With r2SCAN, we obtain for Ag5LaSe4 (C2/m) (biaxially strained by +1.6% in the (100) plane, cell otherwise fixed) an energy relative to the unstrained cell of 4.266 meV/atom and a mean in-plane stress, positive in tension of 1.733 GPa.
With PBEsol, we obtain for Al2In3Sb3As2 (Cm) (under biaxial strain of +2% in the (001) plane) an energy relative to the unstrained cell of 6.169 meV/atom and a mean in-plane stress, positive in tension of 1.646 GPa.
Calculations on W2Si3C5 (Imm2) (+3% [010] uniaxial strain) with MACE-MPA-0 (machine-learned potential) yield an energy relative to the unstrained cell of 6.198 meV/atom and a uniaxial stress, positive in tension of 5.708 GPa.
With MACE-MPA-0 (machine-learned potential), we obtain for PdBaF5 (Immm) (under biaxial strain of -0.5% in the (001) plane) an energy relative to the unstrained cell of 0.415 meV/atom and a mean in-plane stress, positive in tension of -0.682 GPa.